We ran PBEsol on hexagonal Lu4SnN2S [P-6m2] (at the lattice parameters of Sc4SnN2S) and found that its computed VBM–CBM gap is 0.00 eV.